{"formula": "Rh (rhodium metal)", "sg": "#225", "case": "vacancy-assisted Be migration, occupying the Rh lattice site, associated with a missing Rh atom", "xc": "r2SCAN meta-GGA", "beryllium Bader net charge in the minimum-energy state [e]": 1.49, "m_Be, lowest-energy state [Bohr magnetons]": 0, "relaxation volume Ω_rel of the lowest-energy state [Å3]": -8.5, "closest Be-Rh contact in the lowest-energy structure [angstrom]": 2.63}
{"formula": "RuAl (ruthenium aluminide)", "sg": "#221", "case": "vacancy-assisted Be migration, occupying the Al lattice site, associated with a missing Al atom", "xc": "r2SCAN meta-GGA", "remark": "in the lowest pair an atom of Ru has filled the Al vacancy and left its own site empty", "beryllium Bader net charge in the minimum-energy state [e]": 1.49, "m_Be, lowest-energy state [Bohr magnetons]": 0, "relaxation volume Ω_rel of the lowest-energy state [Å3]": -5.2, "closest Be-Ru contact in the lowest-energy structure [angstrom]": 2.45, "closest Be-Al contact in the lowest-energy structure [angstrom]": 2.92}
{"formula": "Ta", "sg": "P42/mnm", "case": "interstitial Be", "xc": "r2SCAN meta-GGA", "q_Bader(Be) [e]": 0.41, "μ(Be) [Bohr magnetons]": 0, "relaxation volume [Å3]": 9.9, "shortest Be-Ta interatomic distance [angstrom]": 2.17}